Calculated properties

At the r2SCAN ΔSCF on r2SCAN+rVV10 geometries level, an O atom (in C2H6OSSb; bonded to C and Sb; accepting an H bond from O) of the adsorbed product of the step O-Sb(OEt)2* + H2S → O-Sb(OEt)(SH)* + EtOH (earlier: Sb(OEt)3 binds at O-H and loses OEt as EtOH) on α-cristobalite SiO2(101) slab with single (Q3) silanols at a coverage of 4.9 nm⁻² (surface coverage 0.61 nm⁻²) (remark: its lab check passed, but had no case like this; the product may have lower forms; less sure, as electrons probably drifted into a level that the hole pulls down) shows a BE(O 1s) relative to E_vac of the surface prior to adsorption (single-line experimental calibration) of 537.28 eV, a XPS chemical shift of O 1s from the substrate component of -0.70 eV and an O 1s final-state shift vs. the substrate line of -0.74 eV.
According to PBEsol ΔSCF on r2SCAN+rVV10 geometries, an O atom (bonded to O, and to O of the surface) of intact adsorbed O3 on clean (001)-oriented monoclinic HfO2 surface (surface coverage 0.95 nm⁻²) (remark: its lab check passed, but had no case like this; the surface is metastable, as it has a lower form; at best metastable, as a reacted form is lower; a bond of the surface opens; less sure, as electrons probably drifted into a level that the hole pulls down) has a BE(O 1s) relative to E_vac of the surface prior to adsorption (single-line experimental calibration) of 540.82 eV and a XPS chemical shift of O 1s from the substrate component of 4.64 eV.
At the PBEsol ΔSCF on r2SCAN+rVV10 geometries level, a surface O atom (bonded to 2 H and Ge; donating an H bond to Cl, donating an H bond to O; 0.1 Å below the adsorbate-free surface's top heavy atom) beside reacted Cl2 (split into Cl (on Ge) and Cl (with no bond to the surface)) on Ge(100)-(2×1), with one OH and one H on each dimer, and every OH on the same side of the row (coverage 0.78 per nm²) (remark: other products may be lower) shows a BE(O 1s) relative to E_vac of the surface prior to adsorption (single-line experimental calibration) of 538.09 eV.
At the PBEsol ΔSCF on r2SCAN+rVV10 geometries level, a surface O atom (bonded to Si, and to W of the adsorbate; 1.1 Å below the adsorbate-free surface's top heavy atom) beside intact adsorbed WF6 on amorphous Si2N2O slab with 1.7 NH2/nm², 3.4 OH/nm² and 3.4 NH/nm² on its surface (surface coverage 0.85 nm⁻²) (remark: its lab check passed, but had no case like this; one small patch, and a learned potential made the glass; the surface is metastable, as it has a lower form; a bond of the surface opens) shows a BE(O 1s) relative to E_vac of the surface prior to adsorption (single-line experimental calibration) of 536.57 eV and a XPS chemical shift of O 1s from the substrate component of 0.22 eV.
At the r2SCAN ΔSCF level, an O atom (bonded to 1 Hf at 2.07 Å and 3 Ti at 2.09 to 2.34 Å; 2.9 Å from the defect's centre; 1.3 Å outside the electrode's outer plane that the polarization points towards) at Cl on N's site (0.9 Å into the electrode from the electrode's outer plane that the polarization points towards) in a stack of orthorhombic Hf0.5Zr0.5O2 capacitor with TiN(111) electrodes and an excess of 5.6 oxygen atoms per nm² (remark: atoms' shifts narrowly missed their lab check; one small model of the interface; the oxide has a head-to-head domain wall; the oxide's binding energies are probably too high) shows an O 1s CEBE (zero at EF, scale calibrated to one measured line) of 531.39 eV.
At the HSE06 ΔSCF on r2SCAN+rVV10 geometries level, a surface O atom (bonded to 3 Cu, and to Al of the adsorbate; 0.4 Å below the adsorbate-free surface's top heavy atom) beside reacted AlEt3 (split into C4H10Al (on Cu and O) and C2H5O (with O from the slab, with no bond to the surface)) on clean Cu2O(111) (surface coverage 0.81 nm⁻²) (remark: its lab check passed, but had no case like this; another termination may be more stable; the surface is metastable, as it has a lower form; other products may be lower) shows a BE(O 1s) relative to E_vac of the surface prior to adsorption (single-line experimental calibration) of 536.15 eV and a XPS chemical shift of O 1s from the substrate component of 0.48 eV.
According to HSE06 ΔSCF on r2SCAN+rVV10 geometries, a surface O atom (bonded to Sn, and to Si of the adsorbate; accepting an H bond from O; level with the adsorbate-free surface's top heavy atom) beside the adsorbed product of the step O-H* + SiH3(NiPr2) → O-SiH3* + HNiPr2 on hydroxylated rutile SnO2(110) with 4.7 terminal and 4.7 bridging OH per nm² (surface coverage 0.78 nm⁻²) (remark: its lab check passed, but had no case like this; the product may have lower forms) has a BE(O 1s) relative to E_vac of the surface prior to adsorption (single-line experimental calibration) of 536.06 eV and a XPS chemical shift of O 1s from the substrate component of 0.03 eV.
At the HSE06 ΔSCF on r2SCAN+rVV10 geometries level, a surface O atom (bonded to 2 Ga, and to Sn of the adsorbate; 1.6 Å below the adsorbate-free surface's top heavy atom) beside the adsorbed product of the step O-Sn(NMe2)3* + H2O → O-Sn(NMe2)2(OH)* + HNMe2 (earlier: Sn(NMe2)4 binds at O-H and loses NMe2 as HNMe2) on amorphous InGaZnO4 with 6.9 OH per nm² (coverage 0.86 per nm²) (remark: its lab check passed, but had no case like this; one small patch, and a learned potential made the glass; the surface is metastable, as it has a lower form; the product may have lower forms) shows a BE(O 1s) relative to E_vac of the surface prior to adsorption (single-line experimental calibration) of 535.16 eV and a XPS chemical shift of O 1s from the substrate component of 0.63 eV.
According to PBEsol ΔSCF on r2SCAN+rVV10 geometries, a surface O atom (bonded to H and Zr, and to Hf of the adsorbate; 0.1 Å below the adsorbate-free surface's top heavy atom; one of 2 alike) beside the adsorbed product of the step O-H* + Hf(NEtMe)4 → O-Hf(NEtMe)3* + HNEtMe on hydroxylated (-111) surface of monoclinic ZrO2 (2.3 terminal OH/nm², 2.3 bridging OH/nm², 2.3 H2O/nm²) (surface coverage 0.75 nm⁻²) (remark: its lab check passed, but had no case like this; the product may have lower forms) has a BE(O 1s) relative to E_vac of the surface prior to adsorption (single-line experimental calibration) of 536.14 eV and a XPS chemical shift of O 1s from the substrate component of 1.48 eV.
According to PBEsol ΔSCF on r2SCAN+rVV10 geometries, an O atom (in O3Ru; bonded to Ru) of reacted RuO4 (split into O2Ru (on Ge and Si), O (on Ge and Si) and O (on Si)) on Cl-terminated Si0.5Ge0.5(100)-(2×1) (one Cl per dimer atom) (surface coverage 0.82 nm⁻²) (remark: its lab check passed, but had no case like this; one random arrangement of the alloy; other products may be lower; less sure, as electrons probably drifted into a level that the hole pulls down) has a BE(O 1s) relative to E_vac of the surface prior to adsorption (single-line experimental calibration) of 536.24 eV.
At the PBEsol ΔSCF on r2SCAN+rVV10 geometries level, an O atom (bonded to C, and to In of the surface; accepting an H bond from O) of intact adsorbed acetylacetone (enol) on bixbyite In2O3 exposing an adsorbate-free (111) plane (surface coverage 0.56 nm⁻²) (remark: at best metastable, as a reacted form is lower) shows a BE(O 1s) relative to E_vac of the surface prior to adsorption (single-line experimental calibration) of 536.32 eV and a XPS chemical shift of O 1s from the substrate component of 1.21 eV.
At the r2SCAN ΔSCF on r2SCAN+rVV10 geometries level, an O atom (bonded to C; one of 2 alike) of intact adsorbed Mo(CO)6 on adsorbate-free Ta(110) (surface coverage 0.81 nm⁻²) (remark: its lab check passed, but had no case like this; a charge-transfer final state, so the main line may lie higher) shows a binding energy of the O 1s photoemission line (zero at the Fermi level, calibrated using one measured line) of 532.31 eV.
At the HSE06 ΔSCF on r2SCAN+rVV10 geometries level, a surface O atom (bonded to Al, and to W of the adsorbate; 1.4 Å above the adsorbate-free surface's top heavy atom) beside reacted WOCl4 (split into Cl2OW (on Al and O) and 2 × Cl (on Al)) on bare α-Al2O3(0001) (coverage 0.73 per nm²) (remark: its lab check passed, but had no case like this; other products may be lower; less sure, as electrons probably drifted into a level that the hole pulls down) shows a BE(O 1s) relative to E_vac of the surface prior to adsorption (single-line experimental calibration) of 536.46 eV and a XPS chemical shift of O 1s from the substrate component of 1.23 eV.
According to HSE06 ΔSCF on r2SCAN+rVV10 geometries, an O atom (in C2H6AlO; bonded to H and Al) of the adsorbed product of the step O-AlEt2* + H2O → O-AlEt(OH)* + C2H6 (earlier: AlEt3 monomer binds at O-H and loses Et as C2H6) on amorphous Ta2O5 surface with OH at an areal density of 4.7 nm⁻² (surface coverage 0.79 nm⁻²) (remark: its lab check passed, but had no case like this; one small patch, and a learned potential made the glass; the surface is metastable, as it has a lower form; the product may have lower forms) has a BE(O 1s) relative to E_vac of the surface prior to adsorption (single-line experimental calibration) of 535.09 eV and a XPS chemical shift of O 1s from the substrate component of -0.22 eV.
At the HSE06 ΔSCF on r2SCAN+rVV10 geometries level, an O atom (bonded to H and C, and to Mg of the surface; donating an H bond to O) of intact adsorbed hexafluoroacetylacetone (enol) on clean MgO(100) (surface coverage 0.71 nm⁻²) (remark: its lab check passed, but had no case like this; at best metastable, as a reacted form is lower; a bond of the surface opens) shows a BE(O 1s) relative to E_vac of the surface prior to adsorption (single-line experimental calibration) of 536.86 eV and a XPS chemical shift of O 1s from the substrate component of 3.17 eV.
According to PBEsol ΔSCF on r2SCAN+rVV10 geometries, a surface O atom (bonded to H and Zn, and to Al of the adsorbate; 0.6 Å above the adsorbate-free surface's top heavy atom; one of 2 alike) beside intact adsorbed AlCl3 on hydroxylated (0001) slab of wurtzite ZnO (bridging OH: 5.6 nm⁻²) (surface coverage 0.92 nm⁻²) (remark: its lab check passed, but had no case like this; the slab has an unscreened polarization field; partly dissociated, with a bond stretched by over 18%; the slab's own field lowers the top's lines by roughly 0.2 eV against the substrate's; at best metastable, as a reacted form is lower; a bond of the surface opens) has a BE(O 1s) relative to E_vac of the surface prior to adsorption (single-line experimental calibration) of 535.31 eV and a XPS chemical shift of O 1s from the substrate component of 1.78 eV.